Zr<sub>3</sub>Pb (I4/mmm, #139) was studied in DFT-HSE06, where its density of states N(E) averaged over approximately E<sub>F</sub> ± 0.4 eV equals 0.742 states/eV per atom.
Within MVS, Pd<sub>2</sub>NbTa (Pccm, #49) (superlattice, 2/2 stacking) is found to have a density of states N(E) averaged over approximately E<sub>F</sub> ± 0.4 eV of 0.678 states/eV per atom.
Pt<sub>3</sub>Mo (Pm-3m, #221) was studied in DFT-r2SCAN, where its calculated electronic band gap equals 0.00 eV.
Within PBEsol+D3(BJ), a sheet of GaTeSiAs (remark: doubtful) is found to have an ionization potential of 5.24 eV.
Within DFT-r2SCAN, Pt<sub>6</sub>PdCoSi<sub>4</sub> (Pm, #6) (remark: doubtful: it includes the strain energy of another functional's geometry) is found to have a formation energy of -0.59 eV atom⁻¹.
Sr<sub>4</sub>Ag<sub>4</sub>AsPBi<sub>2</sub> (P3m1, #156) (superlattice, 1/1 stacking) was studied in DFT-HSE06, where its calculated electronic band gap equals 0.00 eV.
A sheet of ErHCl (two layers, turned 180°, Cl over Cl) was studied in rVV10, where its density of states N(E) averaged over approximately E<sub>F</sub> ± 0.2 eV equals 2.433 states/eV per atom, its spin polarization ratio near the Fermi energy equals -93.78 %, its largest local spin magnetic moment μ<sub>spin</sub> equals 2.540 μB and its adhesion energy between the two layers equals 0.177 J/m^2.
Within DFT-r2SCAN, Cu<sub>2</sub>CoTa (Pmmn, #59) is found to have a V/N of 12.6 Å³/atom.